Calculated properties

Task: estimate the r2SCAN+SOC result for a cadmium atom occupying a silver lattice site (Cd_{Ag}) in intermetallic ScPt2Ag [I4/mmm, tetragonal] (1 in 8).
Answer: density of states within about 0.4 eV of the Fermi level 0.326 states/eV per atom

Task: estimate the r²SCAN result for a neutral magnesium antisite on the aluminum site (Mg_{Al}) (site 2 of 3) in intermetallic Mg5Al9 [R-3m, rhombohedral] (56-atom cell).
Answer: density of states within about 0.4 eV of the Fermi level 0.392 states/eV per atom

Q: What does r2SCAN+SOC give for the palladium sulfide Pd3S [Cmcm, orthorhombic]?
A: The density of states within about 0.4 eV of the Fermi level is 0.500 states/eV per atom.

Task: estimate the r2SCAN+D3(BJ) result for a sheet of HfP2O6F2 [P-3m1] (1 layer).
Answer: electron affinity 2.73 eV

Q: What does MACE-MPA-0 (machine-learned potential) give for Pt2Ni2GeTi [P4mm, tetragonal]?
A: The volume is 14.3 Å³/atom.

Task: estimate the GGA-PBEsol result for the (10-10) facet of intermetallic MnCo [P-3m1, trigonal] (8.5 Å film) (remark: doubtful).
Answer: surface energy 3.12 J/m2

Q: What does LDA give for TaCo4Cu [F-43m]?
A: The density of states within about 0.4 eV of the Fermi level is 1.395 states/eV per atom, the spin polarisation near the Fermi level is -33.74 % and the largest spin moment on one atom is 0.539 μB.

Q: What does r²SCAN give for a neutral iridium monovacancy (V_{Ir}) in intermetallic RuIrNi2Al4 [R-3m, rhombohedral] (32-atom cell, from the pure elements)?
A: The formation energy is 1.47 eV.

Q: What does r2SCAN+rVV10 give for a boron atom occupying a carbon lattice site (B_{C}) in SnC2O4 (tin(II) oxalate) [C2/c, monoclinic] (1 in 12) (remark: doubtful)?
A: The substitution energy is -0.80 eV.

Q: What does r²SCAN give for a tin atom occupying a gallium lattice site (Sn_{Ga}) in hexagonal YGaO3 [P63cm, hexagonal] (1 in 6)?
A: The lattice constant a is 6.096 Å, the lattice constant c is 11.79 Å, the mean distance from the doped site to its 5 nearest neighbours is 2.121 Å and the change in volume per atom is 2.877 %.

Task: estimate the WC result for TiZrCN [R3m, rhombohedral].
Answer: density of states within about 0.4 eV of the Fermi level 0.300 states/eV per atom

Task: estimate the PET-OMat-S (machine-learned potential) result for a gallium atom occupying a zinc lattice site (Ga_{Zn}) in intermetallic HfPd9Zn2 [P4/mmm, tetragonal] (1 in 4).
Answer: substitution energy -0.66 eV

Task: estimate the SCAN+rVV10 result for a (100) film of intermetallic Mg4Pt2Ga3 (about 14 Å thick (on the ordered crystal's own axes), with Al for the outermost Mg).
Answer: density of states within about 0.2 eV of the Fermi level 0.325 states/eV per atom

Q: What does GGA-PBEsol give for intermetallic ScHfCo2 [P4/mmm, tetragonal]?
A: The volume is 15.0 Å³/atom.

Q: What does PBEsol+SOC give for the calcium chromium oxide Ca2Cr3O8 [C2/m, monoclinic]?
A: The density of states within about 0.4 eV of the Fermi level is 0.446 states/eV per atom, the largest spin moment on one atom is 2.082 μB and the largest orbital moment on one atom, in size is 0.046 μB.

Task: estimate the BEEF-vdW result for the (110) facet of CdF2 (cadmium fluoride) [P42/mnm, tetragonal] (14.5 Å film).
Answer: electron affinity 5.69 eV
Experiment gives CdF2 (fluorite, Fm-3m) an electron affinity of 4 eV (single crystal, photoemission yield).

Q: What does HSE12 give for the (100) facet of intermetallic Pd5Au [C2/m, monoclinic] (6.8 Å film)?
A: The calculated band gap is 0.00 eV.

Task: estimate the SOGGA result for the (101) facet of barium aluminum silicide BaAl2Si2 [I4/mmm, tetragonal] (4.0 Å film).
Answer: density of states within about 0.2 eV of the Fermi level 0.542 states/eV per atom

Task: estimate the rigid-ion Morse (force field) result for ordered ZnSn0.5Ge0.5O3 [R3, rhombohedral].
Answer: shear modulus (Hill average) 108.9 GPa, Young's modulus (Hill average) 278.4 GPa, highest zone-centre vibration of the computed cell 841.9 cm⁻¹, energy of mixing from ZnSnO3 and ZnGeO3 in the R3c structure 5.335 meV/atom, Poisson's ratio (Hill average) 0.279 and longitudinal speed of sound in a polycrystal 7.227 km/s

Q: What does r2SCAN+rVV10 give for V7Pd [I4/mmm]?
A: The density of states within about 0.4 eV of the Fermi level is 0.984 states/eV per atom.

Task: estimate the HSE result for the (100) facet of barium ruthenium iridium arsenide BaRuIrAs2 [I-4m2, tetragonal] (4.1 Å film) (remark: doubtful: it includes the strain energy of another functional's geometry).
Answer: surface energy 1.20 J/m2

Q: What does PET-OMat-S (machine-learned potential) give for Ca2Mn3FeC4 [C2]?
A: The shear modulus (Hill average) is 72.51 GPa, the Young's modulus (Hill average) is 191.6 GPa, the highest zone-centre vibration of the computed cell is 699.2 cm⁻¹, the energy of mixing from CaFe2C2 and CaMn2C2 in the Fddd structure is 3.642 meV/atom, the Poisson's ratio (Hill average) is 0.321 and the longitudinal speed of sound in a polycrystal is 7.400 km/s.

Q: What does LDA give for intermetallic Ga5AlSn [P4/mmm, tetragonal]?
A: The density of states within about 0.4 eV of the Fermi level is 0.393 states/eV per atom.

Task: estimate the r²SCAN result for intermetallic TiCo3Al2 [P4/mmm, tetragonal].
Answer: density of states within about 0.2 eV of the Fermi level 0.387 states/eV per atom, spin polarisation near the Fermi level 69.99 % and largest spin moment on one atom 0.705 μB